Within GGA-PBEsol, cubic CoIrRu6 [Pm-3] is found to have a heat of formation of 0.4 eV per atom.
Pb3HgTe4 [P4/mmm] (at 6 GPa) was studied in GGA-PBEsol (remark: doubtful: the average over energy may be far from the value at the Fermi level itself, and can even change the other way), where its density of states within about 0.2 eV of the Fermi energy equals 0.296 states/eV per atom.
Within PBEsol+DMFT, Fe7Co2Al3 [C2/m] is found to have a maximum dynamically screened moment of a d shell in the paramagnetic state of 2.310 μ_B and a maximum instantaneous local moment of a d shell of 2.603 μ_B.
monoclinic ordered Si0.5Sn0.5 [Cm] (under biaxial strain of -1% in the (001) plane) was studied in r²SCAN, where its average volume per atom equals 29 A^3/atom.
Within PBEsol+D3(BJ), monoclinic Cd4Pb2Se3Te3 [Cm] (at 3 GPa) is found to have a calculated direct gap Eg,dir of 1.072 eV.
orthorhombic Co4FeMn2Ni5 [Pmm2] (under biaxial strain of +1.5% in the (001) plane) was studied in GGA-PBEsol, where its d_max from Ni to its first coordination shell equals 2.512 Å and its out-of-plane strain normal to (001) equals -1.685 %.
orthorhombic CdMg6Ni8Zn [Cmmm] was studied in GGA-PBEsol, where its average volume per atom equals 13 A^3/atom.
Within r²SCAN, orthorhombic Cd3SSe4Zn2 [Imm2] is found to have a calculated direct gap Eg,dir of 1.338 eV.